Computed values

At the r2SCAN+SOC level, a Ga-on-B substitution in hexagonal ZrCo3B2 in P6/mmm, #191 (1/12 substitution) shows a DOS within ~0.4 eV of EF of 0.477 states/eV per atom.
According to DFT-PBEsol, an Au-on-Ir substitution (14-fold site) in tetragonal MgTi2CrIr2Al2 in P-4m2, #115 (1/8 substitution) has a DOS within ~0.4 eV of EF of 0.515 states/eV per atom, a maximum site-projected spin moment of 1.064 μ_B and a spin polarization near the Fermi level of -0.70 %.
According to DFT-PBEsol, a neutral Sb vacancy in Zr6RhSb2 in P31m (27-atom cell) has a DOS within ~0.4 eV of EF of 0.969 states/eV per atom.
According to DFT-r2SCAN, cubic Ti6Ru7Al16 in Fm-3m, #225 has a DOS within ~0.4 eV of EF of 0.703 states/eV per atom.
According to DFT-HSE06, Mo3B2 in P4/mbm has a DOS within ~0.4 eV of EF of 0.392 states/eV per atom.
At the mBEEF level, a neutral Rh vacancy in tetragonal Mg4RhGa in I4/mcm, #140 (24-site supercell) shows a DOS within ~0.4 eV of EF of 0.381 states/eV per atom.
At the DFT-PBEsol level, a Pd-on-Rh substitution in orthorhombic Ir5Rh in Amm2, #38 (1/6 substitution) shows a DOS within ~0.4 eV of EF of 1.243 states/eV per atom.
At the mBEEF level, Lu substituting for La in LaCo4B4 in P42/n (1 in 4) shows a DOS within ~0.4 eV of EF of 0.479 states/eV per atom.
According to MS0, a Nb-on-Co substitution (6-fold site) in cubic Hf4Co7Ge6 in Im-3m, #229 (1/14 substitution) has a DOS within ~0.4 eV of EF of 0.499 states/eV per atom.
At the TM level, a neutral Rh-on-Pd antisite in Y4Rh3Pd in P4/mmm (32-atom cell) shows a DOS within ~0.4 eV of EF of 0.523 states/eV per atom.
According to DFT-PBEsol, Cu substituting for Rh (next to 7 Mg, 6 Rh and 1 V) in Mg3VRh4 in R-3m (1 in 16) has a DOS within ~0.4 eV of EF of 0.480 states/eV per atom.
According to DFT-r2SCAN, Cd substituting for In (site 2 of 3) in Hf6In5Sb in Cmmm (1 in 15) has a DOS within ~0.4 eV of EF of 0.564 states/eV per atom.